compound & system & method & remark & log10(k_1/s⁻¹), forward step, T = 200 °C & log10(k_1/s⁻¹), forward step, T = 300 °C & log10(k_1/s⁻¹), forward step, T = 400 °C \\
\hline
Al(C₂H₅)₃* → Al(C₂H₅)₂* + C₂H₅* on Ti-precovered, Al-terminated Al₃Ti(110) (17.9 Ti/nm²) & surface cell area 1.4 nm² & harmonic transition-state theory on rev-vdW-DF2 & this method missed its lab check on clean surfaces' barriers; the program warned about an electronic state; an adsorbed state may be short-lived; it may split as it lands; no saddle, and the path may rise further; may be too fast, as any rise to the separated fragments isn't counted & 12.5 & 12.5 & 12.5 \\